Calculated properties

MgZnO<sub>2</sub> (R-3m), -3% (0001) biaxial strain by PBEsol → perpendicular strain ε<sub>⊥</sub> along the (0001) normal 1.890 %
CrNbCSi (R3m), -2% (0001) biaxial strain by PBEsol → perpendicular strain ε<sub>⊥</sub> along the (0001) normal 1.722 %
HfC (P6<sub>3</sub>mc), -1% (0001) biaxial strain by PBE → perpendicular strain ε<sub>⊥</sub> along the (0001) normal 1.850 %
TiSi<sub>7</sub>C<sub>8</sub> (P3m1), -3% (0001) biaxial strain by LDA → perpendicular strain ε<sub>⊥</sub> along the (0001) normal 0.915 %
BaCd<sub>2</sub>CSe (P3m1), +2% (0001) biaxial strain by PBE → perpendicular strain ε<sub>⊥</sub> along the (0001) normal -1.387 %
MnNiAs<sub>2</sub> (P-3m1), -2.4% (0001) biaxial strain by PBE (remark: not the ground state) → perpendicular strain ε<sub>⊥</sub> along the (0001) normal 2.539 %
InFe<sub>3</sub>O<sub>6</sub> (R3), +1% (0001) biaxial strain by PBEsol → perpendicular strain ε<sub>⊥</sub> along the (0001) normal -1.043 %
HfZrNbN3 (P-3m1), -3% biaxial strain in the (0001) plane by PBEsol → perpendicular strain ε<sub>⊥</sub> along the (0001) normal 3.022 %
Co<sub>4</sub>GeSi<sub>3</sub> (R3), -0.5% (0001) biaxial strain by r²SCAN → perpendicular strain ε<sub>⊥</sub> along the (0001) normal 0.392 %
Sn<sub>3</sub>C<sub>2</sub>Ge (P3m1), -2.4% (0001) biaxial strain by PBEsol → perpendicular strain ε<sub>⊥</sub> along the (0001) normal 2.458 %
Hg2Sb2Te5 (P-3m1), -2% biaxial strain in the (0001) plane by PBE+D3(BJ) → perpendicular strain ε<sub>⊥</sub> along the (0001) normal 2.778 %
Au<sub>5</sub>CuSn<sub>6</sub> (P-3m1), -0.8% (0001) biaxial strain by r²SCAN → perpendicular strain ε<sub>⊥</sub> along the (0001) normal 0.557 %
WMoS<sub>4</sub> (P-6m2), +3% (0001) biaxial strain by PBE+D3(BJ) → perpendicular strain ε<sub>⊥</sub> along the (0001) normal -0.958 %
Li<sub>2</sub>TaNbO<sub>6</sub> (R3), +2% (0001) biaxial strain by PBE → perpendicular strain ε<sub>⊥</sub> along the (0001) normal -1.064 %
LaIr<sub>3</sub>Si<sub>2</sub> (P6/mmm), -3% (0001) biaxial strain by PBE → perpendicular strain ε<sub>⊥</sub> along the (0001) normal 2.207 %
LiPF<sub>6</sub> (R-3), +2% (0001) biaxial strain by PBE → perpendicular strain ε<sub>⊥</sub> along the (0001) normal -0.887 %
Hf<sub>4</sub>AlN<sub>3</sub> (P6<sub>3</sub>/mmc), -0.5% (0001) biaxial strain by PBEsol → perpendicular strain ε<sub>⊥</sub> along the (0001) normal 0.387 %
MgZn<sub>4</sub>S<sub>5</sub> (R3m), +0.5% (0001) biaxial strain by PBE → perpendicular strain ε<sub>⊥</sub> along the (0001) normal -0.305 %
Ba<sub>2</sub>OS (R-3m), +2% (0001) biaxial strain by PBEsol → perpendicular strain ε<sub>⊥</sub> along the (0001) normal -1.784 %
WSSe (P-6m2), -3% (0001) biaxial strain by PBE+D3(BJ) → perpendicular strain ε<sub>⊥</sub> along the (0001) normal 1.064 %
Co<sub>3</sub>Cu<sub>2</sub> (P3m1), -2% (0001) biaxial strain by PBE → perpendicular strain ε<sub>⊥</sub> along the (0001) normal 1.267 %
Cd<sub>4</sub>Ca<sub>4</sub>As<sub>3</sub>PCl<sub>4</sub> (P-6m2), +0.5% (0001) biaxial strain by PBE → perpendicular strain ε<sub>⊥</sub> along the (0001) normal -0.120 %
FeCo<sub>6</sub> (R-3m), -0.75% (0001) biaxial strain by PBEsol → perpendicular strain ε<sub>⊥</sub> along the (0001) normal 0.408 %
Sc<sub>2</sub>In<sub>2</sub>AlN<sub>5</sub> (R3m), +2.4% (0001) biaxial strain by PBEsol → perpendicular strain ε<sub>⊥</sub> along the (0001) normal -1.141 %
Ti6AlSiC4 (P-6m2), +3% biaxial strain in the (0001) plane by r²SCAN → perpendicular strain ε<sub>⊥</sub> along the (0001) normal -1.473 %
Pb<sub>2</sub>SnNb<sub>3</sub>O<sub>9</sub> (P-3m1), -1.6% (0001) biaxial strain by r²SCAN → perpendicular strain ε<sub>⊥</sub> along the (0001) normal 2.764 %
In<sub>2</sub>GaP<sub>3</sub> (P3m1), +1% (0001) biaxial strain by PBEsol → perpendicular strain ε<sub>⊥</sub> along the (0001) normal -0.551 %
Si<sub>2</sub>CGe (R3m), +1.5% (0001) biaxial strain by PBE → perpendicular strain ε<sub>⊥</sub> along the (0001) normal -0.517 %
KScO<sub>2</sub> (R-3m), +1.6% (0001) biaxial strain by PBE → perpendicular strain ε<sub>⊥</sub> along the (0001) normal -0.613 %
Ti2TaWCo8 (R3m), -1% biaxial strain in the (0001) plane by PBE → perpendicular strain ε<sub>⊥</sub> along the (0001) normal 0.675 %
Y<sub>2</sub>Sc<sub>3</sub>Al<sub>2</sub>N<sub>7</sub> (R3m), +0.5% (0001) biaxial strain by PBEsol → perpendicular strain ε<sub>⊥</sub> along the (0001) normal -0.217 %
WMoS3Se (P3m1), +1.6% biaxial strain in the (0001) plane by PBE+D3(BJ) → perpendicular strain ε<sub>⊥</sub> along the (0001) normal -0.534 %